[DFT (r2SCAN)] non-crystalline Ga2O3, Ga atom (bonded to 4 O; 3.51 Å from the defect) at interstitial H (charge +1; as a hydroxyl; nearest metals Ga at 2.4 Å, Ga at 2.5 Å, Ga at 2.8 Å, Ga at 3.3 Å and Ga at 3.3 Å) (remark: not checked against measurements; a learned potential made the glass; includes a lasting rearrangement of the glass; without the cell's charged background, about 0.2 eV higher per unit of positive charge; with the core hole its sign may differ): initial-state Ga 1s binding-energy shift (relative to its element's mean in the defect-free film) = 0.31 eV, initial-state Ga 1s binding-energy shift (relative to the same atom without the defect) = 0.03 eV
[DFT (r2SCAN)] non-crystalline InGaZnO4, Ga atom (bonded to 4 O; 3.86 Å from the defect) at interstitial H (charge -1; as H on metal; nearest metals Zn at 1.6 Å, Zn at 1.7 Å, Zn at 3.0 Å, Ga at 3.1 Å and Zn at 3.2 Å) (remark: not checked against measurements; a learned potential made the glass; usually not the lowest form at this charge; without the cell's charged background, about 0.2 eV higher per unit of positive charge; with the core hole its sign may differ): initial-state Ga 1s binding-energy shift (relative to its element's mean in the defect-free film) = 0.16 eV, initial-state Ga 1s binding-energy shift (relative to the same atom without the defect) = 0.01 eV
[DFT (r2SCAN)] In-Ga-Zn oxide (amorphous, 1:3:2 metal atomic ratio), Ga atom (bonded to 5 O; 3.95 Å from the defect) at interstitial H (charge -1; as H on metal; nearest metals In at 1.8 Å, Ga at 2.7 Å, Ga at 2.7 Å, Zn at 2.8 Å and Zn at 2.9 Å) (remark: not checked against measurements; a learned potential made the glass; usually not the lowest form at this charge; without the cell's charged background, about 0.2 eV higher per unit of positive charge; with the core hole its sign may differ): initial-state Ga 1s binding-energy shift (relative to its element's mean in the defect-free film) = -0.17 eV, initial-state Ga 1s binding-energy shift (relative to the same atom without the defect) = 0.02 eV
[DFT (r2SCAN)] amorphous In-Ga-Zn oxide (In:Ga:Zn = 2:1:1), Ga atom (bonded to 4 O; 2.76 Å from the defect) at an O vacancy (charge 0; the missing O was bonded to 2 Ga and 1 Zn; nearest metals Ga at 1.4 Å, Ga at 1.5 Å, Zn at 2.1 Å, Ga at 2.8 Å and Ga at 3.7 Å) (remark: not checked against measurements; a learned potential made the glass; with the core hole its sign may differ): initial-state Ga 1s binding-energy shift (relative to its element's mean in the defect-free film) = 0.17 eV, initial-state Ga 1s binding-energy shift (relative to the same atom without the defect) = 0.14 eV